1. AlY<sub>3</sub>O<sub>6</sub> [R3], P = 9 GPa: LDA computed smallest direct gap 4.516 eV